Computed values

1. ordered TiSiTe₀.₅Se₀.₅ [P4mm, #99]: PBEsol D_calc 5.739 g/cm3, nearest-neighbor distance averaged over all atoms 2.603 Å, lattice parameter along the a axis 3.492 Å, unit cell dimension c 8.508 Å, ⟨dNN⟩ (Ti site, 8-fold coordination) 2.675 Å
2. Pb2ZnSnTe4 [R-3m]: r2SCAN D_calc 7.379 g/cm3, nearest-neighbor distance averaged over all atoms 3.105 Å, lattice parameter along the a axis 4.434 Å, unit cell dimension c 43.97 Å, ⟨dNN⟩ (Zn site, 6-fold coordination) 2.968 Å
3. LaYO₃ [Imma, #74]: HSE06 D_calc 5.963 g/cm3, nearest-neighbor distance averaged over all atoms 2.256 Å, lattice parameter along the a axis 5.996 Å, unit-cell edge length b 8.675 Å, unit cell dimension c 5.906 Å, ⟨dNN⟩ (Y site, 6-fold coordination) 2.254 Å
4. TaAg₂ [Cmcm, #63]: PBEsol D_calc 13.06 g/cm3, nearest-neighbor distance averaged over all atoms 2.814 Å, lattice parameter along the a axis 8.494 Å, unit-cell edge length b 5.050 Å, unit cell dimension c 4.703 Å, average distance d_avg from Ag to the 10 nearest atoms 2.869 Å
5. Rb₂CdThSe₄ [P2/m, #10]: r2SCAN D_calc 5.460 g/cm3, nearest-neighbor distance averaged over all atoms 3.025 Å, lattice parameter along the a axis 7.370 Å, unit-cell edge length b 4.302 Å, unit cell dimension c 8.409 Å, lattice parameter β (conventional cell) 108.5 degrees
6. BSe [R3̄m, #166]: r2SCAN+D3(BJ) D_calc 4.610 g/cm3, nearest-neighbor distance averaged over all atoms 1.885 Å, lattice parameter along the a axis 3.251 Å, unit cell dimension c 21.20 Å, ⟨dNN⟩ (Se site, 3-fold coordination) 2.090 Å
7. Ba2LaSbO6 [Fm-3m]: PBEsol D_calc 6.532 g/cm3, nearest-neighbor distance averaged over all atoms 2.239 Å, lattice parameter along the a axis 8.626 Å, ⟨dNN⟩ (La site, 6-fold coordination) 2.319 Å
8. Ti₂Mo₂C₃ [I4/mmm, #139]: r2SCAN D_calc 6.679 g/cm3, nearest-neighbor distance averaged over all atoms 2.092 Å, lattice parameter along the a axis 4.305 Å, unit cell dimension c 8.684 Å, ⟨dNN⟩ (Mo site, 5-fold coordination) 2.128 Å
9. IrAu₃ [I4/mmm, #139]: r2SCAN D_calc 19.56 g/cm3, nearest-neighbor distance averaged over all atoms 2.838 Å, lattice parameter along the a axis 4.134 Å, unit cell dimension c 7.780 Å, ⟨dNN⟩ (Au site, 12-fold coordination) 2.866 Å
10. NaGeO₆I [P312, #149]: r2SCAN D_calc 4.715 g/cm3, nearest-neighbor distance averaged over all atoms 1.950 Å, lattice parameter along the a axis 5.005 Å, unit cell dimension c 5.171 Å, ⟨dNN⟩ (Na site, 6-fold coordination) 2.422 Å
11. CsAg₂RhF₆ [R3̄, #148]: r2SCAN D_calc 5.319 g/cm3, nearest-neighbor distance averaged over all atoms 2.156 Å, lattice parameter along the a axis 6.394 Å, unit cell dimension c 14.96 Å, ⟨dNN⟩ (Cs site, 6-fold coordination) 2.958 Å
12. Li₂PtIn [F4̄3m, #216]: r2SCAN D_calc 8.485 g/cm3, nearest-neighbor distance averaged over all atoms 2.740 Å, lattice parameter along the a axis 6.329 Å, ⟨dNN⟩ (Pt site, 8-fold coordination) 2.740 Å
13. Pb5Ge2Si3 [R3m]: r2SCAN D_calc 7.286 g/cm3, nearest-neighbor distance averaged over all atoms 2.598 Å, lattice parameter along the a axis 3.788 Å, unit cell dimension c 69.62 Å, ⟨dNN⟩ (Pb site, 4-fold coordination) 3.323 Å
14. K₄Na₃AgO₄ [I4̄2m, #121]: r2SCAN D_calc 3.337 g/cm3, nearest-neighbor distance averaged over all atoms 2.470 Å, lattice parameter along the a axis 5.585 Å, unit cell dimension c 12.67 Å, average distance d_avg from Na to the 4 nearest atoms 2.375 Å, average distance d_avg from Ag to the 4 nearest atoms 2.433 Å
15. Ga4In2N2Sb3As [P1]: r2SCAN D_calc 5.990 g/cm3, nearest-neighbor distance averaged over all atoms 2.212 Å, lattice parameter along the a axis 6.880 Å, unit-cell edge length b 6.909 Å, unit cell dimension c 6.922 Å, average distance d_avg from Sb to the 4 nearest atoms 2.674 Å
16. BeCd₂STe₂ [I4̄m2, #119]: PBEsol D_calc 5.392 g/cm3, nearest-neighbor distance averaged over all atoms 2.506 Å, lattice parameter along the a axis 4.189 Å, unit cell dimension c 18.29 Å, ⟨dNN⟩ (Be site, 4-fold coordination) 2.471 Å
17. Ba2LaFeO6 [Fm-3m]: HSE06 (remark: not the ground state) D_calc 6.401 g/cm3, nearest-neighbor distance averaged over all atoms 2.128 Å, lattice parameter along the a axis 8.372 Å, ⟨dNN⟩ (La site, 6-fold coordination) 2.326 Å
18. Mg₄GaNbO₈ [F4̄3m, #216]: r2SCAN D_calc 4.326 g/cm3, nearest-neighbor distance averaged over all atoms 1.918 Å, lattice parameter along the a axis 8.413 Å, ⟨dNN⟩ (Ga site, 4-fold coordination) 1.875 Å
19. Ca₂RuNi₂ [Immm, #71]: r2SCAN D_calc 5.351 g/cm3, nearest-neighbor distance averaged over all atoms 2.641 Å, lattice parameter along the a axis 4.199 Å, unit-cell edge length b 4.901 Å, unit cell dimension c 9.005 Å, ⟨dNN⟩ (Ru site, 4-fold coordination) 2.419 Å
20. SnMgTe2 [P3m1]: r2SCAN+rVV10 D_calc 4.801 g/cm3, nearest-neighbor distance averaged over all atoms 2.848 Å, lattice parameter along the a axis 4.397 Å, unit cell dimension c 16.45 Å, ⟨dNN⟩ (Mg site, 4-fold coordination) 2.767 Å
21. CoNi₃Mn₂ [P2/m, #10]: PBEsol (remark: not the ground state) D_calc 8.885 g/cm3, nearest-neighbor distance averaged over all atoms 2.452 Å, lattice parameter along the a axis 4.307 Å, unit-cell edge length b 2.460 Å, unit cell dimension c 6.083 Å, lattice parameter β (conventional cell) 90.27 degrees
22. Sc₂PtAg [P4/mmm, #123]: r2SCAN D_calc 8.709 g/cm3, nearest-neighbor distance averaged over all atoms 2.874 Å, lattice parameter along the a axis 3.347 Å, unit cell dimension c 6.685 Å, ⟨dNN⟩ (Pt site, 8-fold coordination) 2.850 Å
23. Pd₃In [Pm3̄m, #221], +1% uniaxial strain parallel to [001]: r2SCAN D_calc 11.26 g/cm3, nearest-neighbor distance averaged over all atoms 2.815 Å, minimum first-shell distance around In 2.815 Å, longest In–neighbour distance in the first coordination sphere 2.836 Å, average strain perpendicular to the loading direction -0.442 %
24. Sc₂Rh₆B [Fm3̄m, #225]: r2SCAN D_calc 9.441 g/cm3, nearest-neighbor distance averaged over all atoms 2.227 Å, lattice parameter along the a axis 7.965 Å, ⟨dNN⟩ (Sc site, 12-fold coordination) 2.817 Å